## CsSiN2H in Pca21, no. 29
r²SCAN+rVV10 results
density: 4.38 g/cm³
cohesive energy: 4.31 eV/atom

## hafnium cadmium tin boride (Hf5Cd2Sn3B6) in P3m1, no. 156
DFT (r2SCAN) results
density: 10.29 g/cm³
energy above competing phases: 32 meV/atom
cohesive energy: 5.73 eV/atom
states at Fermi level: 0.19 per eV per atom

## NbBS in R-3m, no. 166
DFT (r2SCAN) results
density: 5.16 g/cm³
cohesive energy: 6.23 eV/atom
states at Fermi level: 0.19 per eV per atom

## Nd2Ni2In in Cmmm
DFT (r2SCAN) results
density: 7.85 g/cm³
energy above competing phases: -26 meV/atom
states at Fermi level: 0.59 per eV per atom

## barium cerium nickel nitride (BaCeNi2N2) in Pmn21, no. 31
DFT (r2SCAN) results
density: 6.71 g/cm³
energy above competing phases: 81 meV/atom
cohesive energy: 4.92 eV/atom
states at Fermi level: 0.63 per eV per atom

## potassium barium telluride (K2BaTe2) in C2/m, no. 12
r²SCAN+rVV10 results
density: 3.45 g/cm³
energy above competing phases: 66 meV/atom
cohesive energy: 3.32 eV/atom

## lanthanum tantalum carbide (LaTaC2) in P4/nmm, no. 129
DFT (r2SCAN) results
density: 8.63 g/cm³
cohesive energy: 7.24 eV/atom
states at Fermi level: 0.062 per eV per atom

## NdTmSiO5 in C2/c, no. 15
DFT (r2SCAN) results
density: 6.39 g/cm³
energy above competing phases: 0 meV/atom

## barium cadmium antimonide (BaCd2Sb2) in P-3m1, no. 164
r²SCAN+rVV10 results
density: 6.26 g/cm³
energy above competing phases: -58 meV/atom
cohesive energy: 2.78 eV/atom

## MgTl in R-3m, no spin
DFT (r2SCAN) results
density: 7.50 g/cm³
cohesive energy: 1.89 eV/atom
states at Fermi level: 0.421 per eV per atom

## hafnium tin antimonide (Hf2SnSb3) in P-4m2, no. 115
r²SCAN+rVV10 results
density: 9.89 g/cm³
energy above competing phases: 24 meV/atom
cohesive energy: 4.65 eV/atom
states at Fermi level: 0.30 per eV per atom

## Hf2ReAu in Fm-3m
r²SCAN+rVV10 results
density: 16.95 g/cm³
energy above competing phases: 114 meV/atom
cohesive energy: 6.71 eV/atom
states at Fermi level: 0.57 per eV per atom

## iron nickel silicide (Fe2Ni5Si) in P4/mmm, no. 123
DFT (r2SCAN) results
density: 8.30 g/cm³
energy above competing phases: 33 meV/atom
cohesive energy: 4.90 eV/atom
states at Fermi level: 0.55 per eV per atom

## Sr2ZnO2Cl2 in I4/mmm, no. 139
DFT (r2SCAN) results
density: 4.52 g/cm³
energy above competing phases: 11 meV/atom
cohesive energy: 4.47 eV/atom

## PrYThAl4 intermetallic in Imm2, no. 44
DFT (r2SCAN) results
density: 5.29 g/cm³
energy above competing phases: 22 meV/atom
states at Fermi level: 0.54 per eV per atom

## RbBiF6 in R-3
DFT (r2SCAN) results
density: 5.07 g/cm³
energy above competing phases: -88 meV/atom
cohesive energy: 3.44 eV/atom